DFT results

Crystal  Space group  Case  Method  r²SCAN+U photoabsorption cross section σ at the first maximum of the oxygen K edge [Mb]
BrCrCu6O8  Fm-3m, cubic  element: O, hole: whole  r2SCAN+U, with a whole hole  0.815